formula	space group	method	remark	result
CrNi4	I4/m	the RPA on formation and cohesion (on r²SCAN's orbitals)	-	RPA atomization energy per atom 4.10 eV atom⁻¹; RPA formation energy 0.03 eV atom⁻¹
MgPt2Si2(1 1 -1) surface	#12	r2SCAN meta-GGA	-	vacuum work function 4.21 eV
orthorhombic Sr2Ge	Pnma	G0W0 with the Wannier-Mott model (from r²SCAN)	with the binding by the Wannier-Mott model	calculated G0W0+BSE optical gap 0.93 eV; G0W0-BSE energy of the first direct exciton 0.93 eV
Ca2VO4	Pbam	spin-polarised G₀W₀@HSE06 (with r²SCAN+U's spin-orbit coupling added)	-	energy separation between spin-up and spin-down conduction band minima from one-shot GW on HSE06 with spin-orbit interaction 0.51 eV; fundamental gap from one-shot GW on top of HSE06 including spin–orbit effects 3.72 eV; separation between the CBM and the lowest empty d state in spin-orbit-corrected one-shot GW starting from HSE06 0.00 eV
CaMg2(PO4)2	#147	diffusion Monte Carlo on cohesion (with LDA's fixed nodes)	-	atomisation energy per atom calculated with diffusion QMC 5.61 eV atom⁻¹
PbCu2TeS2	Cmc21	DFT (PBEsol)	-	mass per unit volume 6.35 g/cm³; energy relative to the most stable decomposition products 92 meV per atom; total DOS at the Fermi energy 0.72 per eV per atom
Ni2CrS4	Cm	r2SCAN meta-GGA	-	atomic volume 15.5 Å3/atom
AlSbO4	#65	derived from diffusion Monte Carlo on cohesion (with LDA's fixed nodes) and from the RPA on formation and cohesion (on r²SCAN's orbitals)	-	cohesive-energy deficit in the random-phase approximation (RPA) 0.29 eV atom⁻¹